Calculated properties

Compound, Symmetry, Theory, Result
La2NiPd3As4, "P-4m2, No. 115", DFT (r2SCAN), ωp 3.73 eV; root-mean-square Fermi velocity 5.58 ×10⁵ m/s; ρ0λ product 20.4 ×10⁻¹⁶ Ω m²; lowest free-carrier plasma energy 2.47 eV; maximum plasma frequency 4.23 eV; ρ × λ (best axis) 15.7 ×10⁻¹⁶ Ω m²
MoCo2Rh, "Amm2, No. 38", DFT (r2SCAN), ωp 2.70 eV; root-mean-square Fermi velocity 2.38 ×10⁵ m/s; ρ0λ product 19.4 ×10⁻¹⁶ Ω m²; lowest free-carrier plasma energy 2.30 eV; maximum plasma frequency 3.28 eV; ρ × λ (best axis) 13.0 ×10⁻¹⁶ Ω m²
NaAgMnTe3, "P21/m, No. 11", r2SCAN+rVV10, ωp 2.29 eV; root-mean-square Fermi velocity 4.00 ×10⁵ m/s; ρ0λ product 40.0 ×10⁻¹⁶ Ω m²; lowest free-carrier plasma energy 1.34 eV; maximum plasma frequency 3.16 eV; ρ × λ (best axis) 22.4 ×10⁻¹⁶ Ω m²
Y5AgSn3, "P63/mcm, No. 193", DFT (r2SCAN), ωp 2.04 eV; root-mean-square Fermi velocity 2.62 ×10⁵ m/s; ρ0λ product 35.4 ×10⁻¹⁶ Ω m²; lowest free-carrier plasma energy 1.62 eV; maximum plasma frequency 2.69 eV; ρ × λ (best axis) 22.1 ×10⁻¹⁶ Ω m²
Y2Zn2Al, Cmmm, DFT (r2SCAN), ωp 4.28 eV; root-mean-square Fermi velocity 4.53 ×10⁵ m/s; ρ0λ product 13.2 ×10⁻¹⁶ Ω m²; lowest free-carrier plasma energy 3.25 eV; maximum plasma frequency 4.82 eV; ρ × λ (best axis) 10.1 ×10⁻¹⁶ Ω m²
Rb2PaWO6, "Fm-3m, No. 225", DFT (r2SCAN), ωp 1.72 eV; root-mean-square Fermi velocity 1.83 ×10⁵ m/s; ρ0λ product 32.9 ×10⁻¹⁶ Ω m²; degree of transport spin polarisation 100 %
antiperovskite Sc3PbB, -, DFT (r2SCAN), ωp 1.34 eV; root-mean-square Fermi velocity 2.43 ×10⁵ m/s; ρ0λ product 71.5 ×10⁻¹⁶ Ω m²
SrFeC, "P4/nmm, No. 129", r2SCAN+rVV10, ωp 1.00 eV; root-mean-square Fermi velocity 1.74 ×10⁵ m/s; ρ0λ product 93.8 ×10⁻¹⁶ Ω m²; lowest free-carrier plasma energy 0.57 eV; maximum plasma frequency 1.16 eV; ρ × λ (best axis) 71.6 ×10⁻¹⁶ Ω m²
CaPtZnGe2, "I-4m2, No. 119", DFT (r2SCAN), ωp 4.98 eV; root-mean-square Fermi velocity 7.68 ×10⁵ m/s; ρ0λ product 15.9 ×10⁻¹⁶ Ω m²; lowest free-carrier plasma energy 4.96 eV; maximum plasma frequency 4.99 eV; ρ × λ (best axis) 15.1 ×10⁻¹⁶ Ω m²
K2CdTl3, "Cm, No. 8", DFT (r2SCAN), ωp 2.40 eV; root-mean-square Fermi velocity 4.61 ×10⁵ m/s; ρ0λ product 41.0 ×10⁻¹⁶ Ω m²; lowest free-carrier plasma energy 1.84 eV; maximum plasma frequency 2.85 eV; ρ × λ (best axis) 30.6 ×10⁻¹⁶ Ω m²
AuSi2As4, "I-42m, No. 121", DFT (r2SCAN), ωp 3.37 eV; root-mean-square Fermi velocity 4.60 ×10⁵ m/s; ρ0λ product 23.1 ×10⁻¹⁶ Ω m²; lowest free-carrier plasma energy 2.12 eV; maximum plasma frequency 3.84 eV; ρ × λ (best axis) 18.7 ×10⁻¹⁶ Ω m²
Ta2Fe3Rh, "P63/mmc, No. 194", DFT (r2SCAN), ωp 2.39 eV; root-mean-square Fermi velocity 1.87 ×10⁵ m/s; ρ0λ product 18.0 ×10⁻¹⁶ Ω m²; lowest free-carrier plasma energy 1.83 eV; maximum plasma frequency 2.62 eV; ρ × λ (best axis) 15.8 ×10⁻¹⁶ Ω m²
Hf2TaPt9, P4/mmm, DFT (r2SCAN), ωp 2.52 eV; root-mean-square Fermi velocity 2.60 ×10⁵ m/s; ρ0λ product 22.8 ×10⁻¹⁶ Ω m²; lowest free-carrier plasma energy 1.99 eV; maximum plasma frequency 2.75 eV; ρ × λ (best axis) 18.6 ×10⁻¹⁶ Ω m²
TbRe2SiC, Cmcm, DFT (r2SCAN), ωp 3.33 eV; root-mean-square Fermi velocity 3.92 ×10⁵ m/s; ρ0λ product 18.4 ×10⁻¹⁶ Ω m²; lowest free-carrier plasma energy 2.43 eV; maximum plasma frequency 4.55 eV; ρ × λ (best axis) 9.99 ×10⁻¹⁶ Ω m²
Ba4Ag2N, "P21/m, No. 11", DFT (r2SCAN), ωp 1.77 eV; root-mean-square Fermi velocity 2.93 ×10⁵ m/s; ρ0λ product 48.3 ×10⁻¹⁶ Ω m²; lowest free-carrier plasma energy 1.24 eV; maximum plasma frequency 2.23 eV; ρ × λ (best axis) 28.6 ×10⁻¹⁶ Ω m²
Sr2Au3Sb, "Fmmm, No. 69", DFT (r2SCAN), ωp 3.19 eV; root-mean-square Fermi velocity 5.45 ×10⁵ m/s; ρ0λ product 32.1 ×10⁻¹⁶ Ω m²; lowest free-carrier plasma energy 0.89 eV; maximum plasma frequency 3.93 eV; ρ × λ (best axis) 19.8 ×10⁻¹⁶ Ω m²